Simulation summary

AlN, titanium–beryllium complex (Ti_Al–Be_Al), charge -1, spin 1/2, about Cs symmetry, nucleus: Al with 4 N at 1.85 to 1.92 Å, 3.07 Å from the atom with the most spin, mean of 2 alike / PBEsol on HSE06 geometries / quadrupole coupling eQVzz/h of ²⁷Al: 3.56 MHz / net spin on the atom (in its Voronoi cell): 0.005 electrons
corundum (Al2O3), nitrogen–gallium complex (N_O–Ga_Al), charge 0, spin 1/2, about C1 symmetry, nucleus: Al with 5 O at 1.84 to 2.02 Å and 1 N at 2.01 Å, 2.01 Å from the atom with the most spin / DD-PBE0 on HSE06 geometries / quadrupole coupling eQVzz/h of ²⁷Al: -3.53 MHz / net spin on the atom (in its Voronoi cell): 0.013 electrons